Within rev-vdW-DF2, neutral Rh$_\text{Ge}$ in RhPdCaGe$_2$ in I$\bar{4}$m2 (calculated in a cell of 25 atoms) is found to have a N(E) within ~0.4 eV of E$_F$ of 0.517 states/eV per atom. Within r2SCAN meta-GGA, ZrTiCoNiGe2 in Pm is found to have a N(E) within ~0.4 eV of E$_F$ of 0.669 states/eV per atom and a mixing enthalpy with respect to Pmc21 Zr$_2$CoNiGe$_2$ and Pmc21 Ti$_2$CoNiGe$_2$ of 16.34 meV per atom. Neutral V$_\text{Mg}$ (site 2 of 2) in In$_6$Mg$_6$Sr in C2/m (calculated in a cell of 26 atoms) was studied in r2SCAN+D3(BJ), where its N(E) within ~0.4 eV of E$_F$ equals 0.389 states/eV per atom. AlNi$_2$Nb in P6$_3$/mmc was studied in DFT-LDA, where its N(E) within ~0.4 eV of E$_F$ equals 0.574 states/eV per atom. Neutral V$_\text{Sr}$ in MnCuSrSe$_3$ in P2$_1$/m (calculated in a cell of 24 atoms) was studied in DFT (PBEsol), where its N(E) within ~0.4 eV of E$_F$ equals 0.427 states/eV per atom, its spin polarization near E$_F$ equals 52.36 %, its total spin magnetic moment of the cell equals 13.99 μ_B and its largest local magnetic moment (spin contribution) equals 3.540 μ_B. Hg substituting for Ga in Zr4GaSb in P4/mcc (1 in 4) was studied in AM05, where its N(E) within ~0.4 eV of E$_F$ equals 0.755 states/eV per atom. Lu substituting for Ti in rock-salt TiN in Fm-3m (1 in 16) was studied in PBEsol+U+SOC, where its N(E) within ~0.4 eV of E$_F$ equals 0.384 states/eV per atom. AlGa$_3$Sr$_2$ in P$\bar{6}$m2 was studied in DFT (PBEsol), where its N(E) within ~0.4 eV of E$_F$ equals 0.501 states/eV per atom. Within DFT (PBEsol), Y$_4$TeS$_4$ in P$\bar{1}$ is found to have a N(E) within ~0.4 eV of E$_F$ of 0.369 states/eV per atom. Neutral V$_\text{Ca}$ in Al$_3$RhCa$_2$ in P6$_3$/mmc (calculated in a cell of 36 atoms) was studied in r2SCAN meta-GGA, where its N(E) within ~0.4 eV of E$_F$ equals 0.491 states/eV per atom. Within r2SCAN+D3(BJ), Cl$_\text{S}$ (site 4 of 7) in TaHf$_3$S$_7$Se in P3m1 (1/28 substitution) (remark: doubtful: the average over energy may be far from the value at the Fermi level itself, and can even change the other way) is found to have a N(E) within ~0.4 eV of E$_F$ of 0.149 states/eV per atom. Within HSE03, Ga$_6$ScMg in P4/mmm is found to have a N(E) within ~0.4 eV of E$_F$ of 0.358 states/eV per atom. Y$_\text{Ti}$ in cubic Ti$_2$C (Y doping level: 12.5%) was studied in DFT (PBEsol), where its N(E) within ~0.4 eV of E$_F$ equals 0.632 states/eV per atom. fluorite-type Sn$_2$Pt was studied in rMS-RPBEl, where its N(E) within ~0.4 eV of E$_F$ equals 0.346 states/eV per atom. Within HSE06 hybrid DFT, La substituting for Y in Mg7Y3Ru in P63/mmc (1 in 12) is found to have a N(E) within ~0.4 eV of E$_F$ of 0.529 states/eV per atom. A15 SnNb$_3$ was studied in DFT (PBEsol), where its N(E) within ~0.4 eV of E$_F$ equals 1.166 states/eV per atom.